Calculated properties

Pb2Hg2STe3 (C2/m) / MACE-MPA-0 (machine-learned potential) / volume per atom 32.4 Å3/atom
LaAuPb (P63mc), [1-100], [0001] shear strain component = +0.75% / r2SCAN / elastic strain energy 0.199 meV per atom / shear component of the stress tensor 0.311 GPa
NaVN2 (Fd-3m) / HSE06 / calculated smallest direct gap 1.345 eV
ordered Zr0.5Ti0.5Te2 (P2/m), uniaxial strain ∥ [001]: +2%, transverse dimensions constant / HSE06+D3(BJ) / calculated bandgap 0.00 eV
C6H14N4O4Te2 (P-1), under an applied pressure of 2 GPa / r²SCAN+D3(BJ) / maximum first-shell O–neighbour separation r_max 1.441 angstrom / volumetric strain -14.72 %
CoPt3 (P4/mmm) / PET-OMat-S (machine-learned potential) / lowest zone-center optical phonon frequency (negative if imaginary) 77.57 1/cm
CrFe2Rh (I-4m2) / MACE-MPA-0 (machine-learned potential) (remark: without LO-TO splitting) / maximum zone-center phonon frequency (no LO-TO splitting) 203 1/cm
CsMgZn3As3 (Pmm2) / PBEsol / ΔEf -0.37 eV atom⁻¹
NaYbF3 (Pm-3m) / PBEsol / volume per atom 15.8 Å3/atom
ScAuHg (P4/mmm) / PET-OMAD-S (machine-learned potential) / lowest zone-center optical phonon frequency (negative if imaginary) 52.79 1/cm
Ni2S3 (R-3) / MACE-MPA-0 (machine-learned potential) / lowest zone-center optical phonon frequency (negative if imaginary) 94.28 1/cm
Na4SrTe2F2 (P4/mmm) / SevenNet-0+D3(BJ) (machine-learned potential) (remark: without LO-TO splitting) / maximum zone-center phonon frequency (no LO-TO splitting) 204 1/cm
W2Mo2SSe7 (P3m1) / r²SCAN+rVV10 / mh* (harmonic average over directions) 1.152 m0
PbSe2 (Pnma) / MACE-MPA-0 (machine-learned potential) (remark: doubtful: it relaxed to a cell whose proportions differ from the given one's by over 8%) / volume per atom 30.5 Å3/atom
Hf4ZrS9Se (P3m1) / SevenNet-l3i5+D3(BJ) (machine-learned potential) / c44 15.48 GPa / νH 0.241
PbZnSe2 (C2/m) / r2SCAN (remark: doubtful) / electron band mass 0.14 m0
ordered InTe0.25S0.75 (C2/m), Cm-type order, 50% pairs of dissimilar atoms / PBEsol (remark: doubtful: it relaxed to a cell whose proportions differ from the given one's by over 8%) / electron band mass 0.30 m0
Ru2BC3 (Fmm2) / PBEsol+SOC / mean density of states in a window of roughly ±0.4 eV centred on EF 0.554 states/eV per atom
C4H11NO2 (P21/c), under an applied pressure of 4.5 GPa / HSE06+D3(BJ) / calculated smallest direct gap 7.145 eV / mh* (harmonic average over directions) 1.379 m0
C14H18Ag2Cl4N2 (C2/m) / HISS / calculated bandgap 1.44 eV
Nb2CO2 (R-3m) / r²SCAN+D3(BJ) / ΔEf -1.85 eV atom⁻¹
CsKSe (P4/nmm), same cell size and shape as CsTlSe / rMS-RPBEl / onset energy of strong light absorption (abs. coeff. 10/μm) 3.589 eV / reflectance at 589 nm 11.39 % / refractive index n (λ = 589 nm) 2.019 / 589 nm extinction coefficient 0.000 / refractive index n (λ = 193 nm) 1.233 / 193 nm extinction coefficient 0.968
InAlWO6 (P-31c), (11-20) biaxial strain, ε = +1.2% / PBEsol (remark: doubtful) / mh* (harmonic average over directions) 1.934 m0
FeS6F2 (P-1), spins alternating (010) planes / r²SCAN+rVV10 / highest spin magnetic moment among all atomic sites 3.622 μ_B / energy relative to the ferromagnetically initialized state 1.07 meV per Fe atom
CdHg2ZnTe4 (R3m) / PBEsol / volume per atom 26.0 Å3/atom
VWCN (P3m1), -1.6% uniaxial strain along [1-100] / PBEsol / mean density of states in a window of roughly ±0.2 eV centred on EF 0.555 states/eV per atom / elastic strain energy 3.365 meV per atom / uniaxial normal stress (compression negative) -7.199 GPa
TiSeS4 (P2/m), (100) biaxial strain, ε = -2.4% / TASK / onset energy of strong light absorption (abs. coeff. 10/μm) 1.349 eV / reflectance at 589 nm 42.87 % / refractive index n (λ = 589 nm) 2.705 / 589 nm extinction coefficient 2.283 / refractive index n (λ = 193 nm) 1.089 / 193 nm extinction coefficient 2.460
MoNi8 (I4/mmm) / PET-OMat-S (machine-learned potential) / c44 130.3 GPa / νH 0.307 / longitudinal sound speed in the polycrystalline material 5.989 km s⁻¹ / polycrystalline shear wave velocity 3.160 km s⁻¹ / Debye temperature ΘD from the average sound velocity 470.1 K
V7InN2 (P4/mmm) / PBEsol / ρ_calc 6.705 g/cc / average distance from each atom to its closest neighbor 2.117 angstrom / lattice parameter a 4.037 angstrom / unit-cell parameter c 7.590 angstrom / average V-site bond length (first coordination sphere) 2.341 angstrom
KRbNaHoF6 (F-43m) / B3LYP / magnetization M 0.40 μ_B/atom
Cd2Mg6S5Te3 (P3m1) / HSE06 / calculated bandgap 1.38 eV
Hf3Ta2NbN6 (P3m1) / AM05 / mean density of states in a window of roughly ±0.4 eV centred on EF 0.285 states/eV per atom